Simulation summary

formula; space group; system; method; remark; result
W2MoGa2; P4/mbm, No. 127; with the lattice vectors of Ta2MoGa2; r2SCAN meta-GGA; -; "mean NN distance 2.567 angstrom; mean distance d_avg of the 6 nearest atoms from the W site 2.661 angstrom"
Cr7Ge; Pm-3, No. 200; +2% equibiaxial strain in (111), other strain components zero; r2SCAN meta-GGA; doubtful; "mean NN distance 2.323 angstrom; shortest Cr–neighbor distance in the first coordination shell 2.246 angstrom"
C5FeO5; C2/c; +2% biaxial strain in the (001) plane, other dimensions held; HSE06+D3; -; "mean NN distance 1.203 angstrom; shortest Fe–neighbor distance in the first coordination shell 1.785 angstrom; longest Fe bond length in the first coordination shell 1.800 angstrom"
TaIrCo4; F-43m, No. 216; +1.5% equibiaxial strain in (001), other strain components zero; DFT (PBEsol); -; "mean NN distance 2.466 angstrom; shortest Co–neighbor distance in the first coordination shell 2.331 angstrom; longest Co bond length in the first coordination shell 2.372 angstrom"
GeP; P-3m1, No. 164; with the lattice vectors of SiP; rev-vdW-DF2; -; "mean NN distance 2.328 angstrom; mean distance d_avg of the 4 nearest atoms from the Ge site 2.365 angstrom"
Cr6SnP; Pm-3, No. 200; -; r2SCAN meta-GGA; doubtful; "mean NN distance 2.139 angstrom; mean distance d_avg of the 12 nearest atoms from the Sn site 2.659 angstrom"
PbCd2Se2Te; P3m1, No. 156; with the lattice vectors of PbSn2Se2Te; r2SCAN meta-GGA; doubtful; mean NN distance 2.857 angstrom
TaPt3Se8; C2/m, No. 12; +1.6% axial strain along [001] at fixed cross-section; r²SCAN+D3(BJ); -; "mean NN distance 2.533 angstrom; shortest Ta–neighbor distance in the first coordination shell 2.583 angstrom; longest Ta bond length in the first coordination shell 2.610 angstrom"